At the hybrid DFT (HSE06) level, the barium copper tin germanide BaCu2SnGe (I4mm, #107) shows a D(E) averaged from about 0.2 eV below to about 0.2 eV above EF of 0.325 states/eV per atom.
At the BEEF-vdW level, W5Co intermetallic (Cmmm, #65) shows a D(E) averaged from about 0.2 eV below to about 0.2 eV above EF of 0.814 states/eV per atom, a spin polarisation in the vicinity of the Fermi level of -29.30 % and a largest on-site spin moment of 1.345 μ_B.
According to hybrid DFT (HSE06), Zr3NO (R-3, #148) (+3.38% shear deformation between [1-100] and [0001]) has a D(E) averaged from about 0.2 eV below to about 0.2 eV above EF of 0.326 states/eV per atom.
At the DFT (r2SCAN) level, MgAu2Ga (P63/mmc) shows a D(E) averaged from about 0.2 eV below to about 0.2 eV above EF of 0.206 states/eV per atom.
At the DFT (r2SCAN) level, Ir3Au intermetallic (P4/mmm, #123) shows a D(E) averaged from about 0.2 eV below to about 0.2 eV above EF of 0.774 states/eV per atom and a ⟨vF⟩ of 5.417 10⁵ m/s.
At the WC level, Ni7Mg intermetallic (Fm-3m, #225) shows a D(E) averaged from about 0.2 eV below to about 0.2 eV above EF of 1.230 states/eV per atom, a spin polarisation in the vicinity of the Fermi level of -65.27 % and a largest on-site spin moment of 0.509 μ_B.
According to hybrid DFT (HSE06), famatinite-type Cu3AsSe4 (+5.4% shear deformation between [100] and [001]) has a D(E) averaged from about 0.2 eV below to about 0.2 eV above EF of 0.064 states/eV per atom.
At the r²SCAN+SOC level, Zr6GaP2 (P-62m) (remark: doubtful: the average over energy may be far from the value at the Fermi level itself, and can even change the other way) shows a D(E) averaged from about 0.2 eV below to about 0.2 eV above EF of 0.302 states/eV per atom.
At the AM05 level, Ag8Ga intermetallic (I4/mmm, #139) shows a D(E) averaged from about 0.2 eV below to about 0.2 eV above EF of 0.303 states/eV per atom.
At the SOGGA level, Zn3PrBi2 intermetallic (P-3m1, #164) ((0001) plane strained biaxially by +1.2%) shows a D(E) averaged from about 0.2 eV below to about 0.2 eV above EF of 1.571 states/eV per atom, a spin polarisation in the vicinity of the Fermi level of 79.34 % and a largest on-site spin moment of 2.113 μ_B.
According to hybrid DFT (HSE06), Nb6MnMg (Pm-3) (remark: doubtful) has a D(E) averaged from about 0.2 eV below to about 0.2 eV above EF of 0.406 states/eV per atom.
According to HSE12s+SOC, Sr2ZrPt3Sb4 (P-4m2) (-2.4% biaxial strain in the (001) plane) has a D(E) averaged from about 0.2 eV below to about 0.2 eV above EF of 0.388 states/eV per atom.
At the DFT (LDA) level, the magnesium scandium oxide Mg2Sc6O (Fm-3m, #225) ((110) plane strained biaxially by -4.5%) shows a D(E) averaged from about 0.2 eV below to about 0.2 eV above EF of 1.149 states/eV per atom.
At the hybrid DFT (HSE06) level, AuSi4Sb2 (C2/m, #12) ((001) plane strained biaxially by +2%, remaining dimensions unchanged) shows a D(E) averaged from about 0.2 eV below to about 0.2 eV above EF of 0.258 states/eV per atom, an E(ε) − E(0) of 9.634 meV per atom and an average of the two in-plane principal stresses (tension taken as positive) of 3.341 GPa.
According to DFT (r2SCAN), Ta2Nb2CN3 (Cm, #8) has a D(E) averaged from about 0.2 eV below to about 0.2 eV above EF of 0.318 states/eV per atom.
According to PBEsol+SOC, Mn3FeZn2Al2 (Fmmm) has a D(E) averaged from about 0.2 eV below to about 0.2 eV above EF of 0.586 states/eV per atom, a largest on-site spin moment of 2.548 μ_B and a largest absolute orbital contribution to an atom's magnetic moment of 0.059 μ_B.
At the hybrid DFT (HSE06) level, NbV5 (Cmmm) (-1% biaxial strain in the (001) plane) shows a D(E) averaged from about 0.2 eV below to about 0.2 eV above EF of 1.182 states/eV per atom, an E(ε) − E(0) of 2.296 meV per atom and an average of the two in-plane principal stresses (tension taken as positive) of -2.694 GPa.
According to DFT (LDA), ScAl2Ga6 intermetallic (P6/mmm, #191) has a D(E) averaged from about 0.2 eV below to about 0.2 eV above EF of 0.435 states/eV per atom.
According to DFT (LDA), the lead tin magnesium sulfide Pb2Sn2MgS5 (R3m, #160) has a D(E) averaged from about 0.2 eV below to about 0.2 eV above EF of 0.018 states/eV per atom.
At the optPBE-vdW level, Co4Pt3Mn2 intermetallic (C2/m, #12) ((001) plane strained biaxially by -3.6%) shows a D(E) averaged from about 0.2 eV below to about 0.2 eV above EF of 1.562 states/eV per atom, a spin polarisation in the vicinity of the Fermi level of 10.36 % and a largest on-site spin moment of 2.490 μ_B.
At the DFT (r2SCAN) level, TaCrW2C3 (R3m) shows a D(E) averaged from about 0.2 eV below to about 0.2 eV above EF of 0.523 states/eV per atom.
At the r²SCAN+rVV10 level, NiGe2SeTe2 (I4/mmm, #139) (fixed SnGe2SeTe2 cell) shows a D(E) averaged from about 0.2 eV below to about 0.2 eV above EF of 0.651 states/eV per atom.
According to hybrid DFT (HSE06), Nb4Ru2Mo3 intermetallic (P-3m1, #164) has a D(E) averaged from about 0.2 eV below to about 0.2 eV above EF of 0.424 states/eV per atom.
At the WC level, YHf2Al4 intermetallic (I4/mmm, #139) shows a D(E) averaged from about 0.2 eV below to about 0.2 eV above EF of 0.804 states/eV per atom.